First-principles data

CoAl2 in P-3m1, (11-20) surface, 5.5 Å film by DFT (PBEsol) → surface energy σ 1.79 J/m²
FeB-type hafnium monosilicide (100) in Pnma, film thickness 6.9 Å by optB88-vdW → surface energy σ 2.58 J/m²
PdSe2 in Pa-3, (110) surface, 8.8 Å film by PET-MAD-S 1.6 (machine-learned potential) → surface energy σ 0.55 J/m²
potassium fluoride (KF) in Fm-3m, (001)-oriented surface, film thickness 10.6 Å by DFT (PBEsol) → surface energy σ 0.19 J/m²
KMo2AgC2 in P-6m2, (11-20) surface, 6.2 Å film by DFT (PBEsol) → surface energy σ 1.12 J/m²
C54-titanium disilicide (010), film thickness 8.2 Å by DFT (PBE) (remark: doubtful: it includes the strain energy of another functional's geometry) → surface energy σ 1.90 J/m²
AsGa<sub>3</sub>NP (11-20) in P3m1, film thickness 5.6 Å by DFT (PBE) → surface energy σ 0.47 J/m²
gallium antimonide (GaSb) in I-4m2, (100)-oriented surface, film thickness 16.6 Å by RPBE+D3 (remark: doubtful: it includes the strain energy of another functional's geometry) → surface energy σ 0.59 J/m²